Simulation summary

DFT (PBEsol) run on TiTa2W3 in P-3m1 finished: B0 = 244 GPa
DFT (PBEsol) run on RbFeTe2 in C2/c finished: B0 = 17 GPa
PET-OMAD-S (machine-learned potential) run on BaSr2Te3 in P-3m1 finished: B0 = 33 GPa
PET-MAD-S 1.6+D3(BJ) (machine-learned potential) run on PoSe2 in C2/m finished: B0 = 26 GPa
DFT (PBEsol) run on WNb2AlC2 in P3m1 finished: B0 = 229 GPa
PET-OMAD-S (machine-learned potential) run on CuCdGaS3 in Cm finished: B0 = 73 GPa
HSE06 hybrid DFT run on ZrAgGe2 in P4/nmm finished: B0 = 116 GPa
HSE06 hybrid DFT run on Ni2AuAl in P4/mmm finished: B0 = 183 GPa
HSE06 hybrid DFT run on TaAlCu4 in F-43m finished: B0 = 155 GPa
DFT (PBEsol) run on Ga2AlN2As in Imm2 finished: B0 = 129 GPa
SG4 run on AuAlS2 in R-3m finished: B0 = 87 GPa
DFT (PBEsol) run on Cd6MgS7 in R3m finished: B0 = 61 GPa
PET-OMat-S (machine-learned potential) run on Sc2ZnC in P63/mmc finished: B0 = 71 GPa
DFT-LDA run on ScBrI2 in Cm finished: B0 = 10 GPa
DFT (PBEsol) run on HfTaN2 in P-3m1 finished: B0 = 305 GPa
HSE06 hybrid DFT run on ScTa2Al4 in I4/mmm finished: B0 = 133 GPa
MACE-MPA-0 (machine-learned potential) run on Fe3Sn2Pb in P-6m2 finished: B0 = 90 GPa
DFT (PBEsol) run on TaNiP in P-6m2 finished: B0 = 245 GPa
DFT (PBEsol) run on KNa2YCl6 in R3 finished: B0 = 19 GPa
PET-OMat-S+D3(BJ) (machine-learned potential) run on HfZr2Se3S3 in P1 finished: B0 = 41 GPa
SevenNet-0 (machine-learned potential) run on Ba2AlNbO6 in Fm-3m finished: B0 = 153 GPa
DFT (PBEsol) run on Mo3Ag in Pm-3n finished: B0 = 247 GPa
MACE-MPA-0 (machine-learned potential) run on Ba4Y3LuO10 in Cm finished: B0 = 87 GPa
SevenNet-0 (machine-learned potential) run on Ge2Sn2TeSSe2 in Cm (remark: doubtful: it relaxed to a cell whose proportions differ from the given one's by over 8%) finished: B0 = 17 GPa